Simulation summary

Compound; Space group; System; Theory; Remark; Result
β-trisilicon tetranitride; -; pair made of substitutional C on the Si site and substitutional O on the N site, charge +1, on the N site with 3 Si at 1.73 Å, atom: C with 3 N at 1.38 to 1.40 Å, part of the defect; PBEsol ΔSCF on r2SCAN geometries; "such values missed their lab check; less sure, as charge may have moved towards the hole"; C 1s core-level shift with respect to C_Si in the 0 charge state -0.21 eV
bare NiAl(110); -; "C atom (bonded to 3 H and C; one of 3 alike) of intact adsorbed tBuNH2, coverage 1.08 per nm²"; r2SCAN ΔSCF on r2SCAN+rVV10 geometries; "not checked against measurements; the hole is probably overscreened in this small cell"; "core-level C 1s binding-energy shift (relative to C bonded to 3 H and C in gaseous tBuNH2, after adding the adsorbate-free surface's work function) -0.39 eV; final-state (screening) part of the C 1s shift (relative to C bonded to 3 H and C in gaseous tBuNH2, after adding the adsorbate-free surface's work function) -1.80 eV"
Si (elemental silicon); -; pair made of substitutional B and C at an interstitial site, charge +1, atom: C with 1 B at 1.42 Å and 3 Si at 2.04 to 2.05 Å, part of the defect; r2SCAN ΔSCF; "such values missed their lab check; one k-point can split like atoms by about 0.3 eV"; "C 1s core-level shift with respect to C_Si in the 0 charge state 0.23 eV; initial-state term of ΔEB(C 1s) (reference: C on the Si site, defect charge 0) -0.08 eV; final-state relaxation contribution to the C 1s BE shift (reference: C on the Si sublattice at charge 0) 0.31 eV"
O(2×1)/Mo(110) with threefold-hollow adsorption at θ_O = 0.5; -; "C atom (in C9H17HfN2; bonded to H, 2 C and Hf; one of 5 alike) of reacted HfCp(NMe2)3 (split into C9H17HfN2 (on Mo and O) and C2H6N (on Mo)), adsorbate coverage of 0.89 per nm²"; RPBE ΔSCF on r2SCAN+rVV10 geometries; "not checked against measurements; other products may be lower"; core-level C 1s binding-energy shift (relative to C bonded to H, 2 C and Hf in gaseous HfCp(NMe2)3, after adding the adsorbate-free surface's work function) -0.17 eV
OH-terminated amorphous InGaZnO4 (6.9 OH nm⁻²); -; "C atom (bonded to H and 2 C; one of 5 alike) of intact adsorbed aniline, adsorbate coverage of 0.86 per nm²"; PBEsol ΔSCF on r2SCAN+rVV10 geometries; "not checked against measurements; one small patch, and a learned potential made the glass; the surface is metastable, as it has a lower form"; core-level C 1s binding-energy shift (relative to C bonded to H and 2 C in gaseous aniline, 1.39 and 1.39 Å from its heavy neighbours) 0.02 eV
hydroxylated monoclinic HfO2(-111), with 2.3 terminal OH and 2.3 bridging OH per nm²; -; "C atom (in C9H21O3Ti; bonded to 3 H and C; one of 6 alike) of the adsorbed product of the step O-H* + Ti(OiPr)4 → O-Ti(OiPr)3* + iPrOH, coverage 0.76 per nm²"; PBEsol ΔSCF on r2SCAN+rVV10 geometries; "not checked against measurements; the product may have lower forms"; core-level C 1s binding-energy shift (relative to C bonded to 3 H and C in gaseous Ti(OiPr)4) -0.46 eV
amorphous SiO2 with 4.1 Si-CH3 per nm²; -; "C atom (in a molecule with no bond to the surface; bonded to 3 H and N; one of 4 alike) of intact adsorbed Zr(NEtMe)4, coverage 0.69 per nm²"; r2SCAN ΔSCF on r2SCAN+rVV10 geometries; "not checked against measurements; one small patch, and a learned potential made the glass"; "C 1s core-level shift (CLS) referenced to C bonded to 3 H and N in a free Zr(NMeEt)4 molecule -0.83 eV; initial-state part of the C 1s shift (relative to C bonded to 3 H and N in gaseous Zr(NEtMe)4) -0.37 eV; final-state (screening) part of the C 1s shift (relative to C bonded to 3 H and N in gaseous Zr(NEtMe)4) -0.46 eV"
C (carbon); No. 227; pair made of substitutional Sn and H at an interstitial site, charge +1, atom: C with 1 H at 1.03 Å, 3 C at 1.55 Å and 1 Sn at 1.95 Å, 1.0 Å from the defect; HSE06 ΔSCF on r2SCAN geometries; "such values missed their lab check; it made C-H's shift too negative"; C 1s core-level shift relative to the perfect crystal 0.57 eV
4H-carborundum; -; pair made of substitutional Cl on the C site and H at an interstitial site, 4H polytype, charge +2, on the C site with 4 Si at 1.89 Å, atom: C with 4 Si at 1.83 to 1.90 Å, 3.2 Å from the defect; PBEsol ΔSCF on r2SCAN geometries; such values missed their lab check; "C 1s BE shift referenced to the same crystallographic site in the pristine host 0.98 eV; C 1s XPS chemical shift vs. the mean of all carbon sites in the defect-free crystal 0.95 eV"
hydroxylated α-Al2O3(0001), with 15.3 bridging OH per nm²; -; "C atom (in C8H10O2Ru; bonded to 3 H and C; one of 2 alike) of the adsorbed product of the step Ru(dmbd)(CO)3 → Ru(dmbd)(CO)2* + CO (dmbd = 2,3-dimethylbutadiene), coverage 0.73 per nm²"; HSE06 ΔSCF on r2SCAN+rVV10 geometries; "not checked against measurements; the product may have lower forms"; core-level C 1s binding-energy shift (relative to C bonded to 3 H and C in gaseous Ru(dmbd)(CO)3) -1.05 eV
clean TiN(100) surface; -; "C atom (bonded to 3 H and N; one of 3 alike) of intact adsorbed NMe3, adsorbate coverage of 0.86 per nm²"; PBEsol ΔSCF on r2SCAN+rVV10 geometries; "not checked against measurements; the hole is probably overscreened in this small cell"; core-level C 1s binding-energy shift (relative to C bonded to 3 H and N in gaseous NMe3, after adding the adsorbate-free surface's work function) -1.50 eV
O-precovered Ru(0001) (0.25 ML, hcp sites, 2×2); -; C atom (bonded to H and 2 C) of intact adsorbed acetylacetone (enol), adsorbate coverage of 0.99 per nm²; RPBE ΔSCF on r2SCAN+rVV10 geometries; not checked against measurements; core-level C 1s binding-energy shift (relative to C bonded to H and 2 C in gaseous Hacac, after adding the adsorbate-free surface's work function) -0.76 eV